Compound & Case & Functional & Remark & Fermi level above the valence band edge [eV] & Rise of the absorption edge [eV] & Optical effective mass of the electrons [m_e] & Unscreened plasma energy [eV] \\
\hline
Zn2SnO4 (P4122) with W on 3.12% of the Zn sites (7.7×10²⁰ cm⁻³) & periodic array of neutral dopants, site beside 6 O, at the undoped r2SCAN lattice, site symmetry 2, no spin-orbit coupling & LAK on r2SCAN geometries & the same calculation in HSE06 missed its lab check & 3.211 & 0.938 & 0.407 & 1.62 \\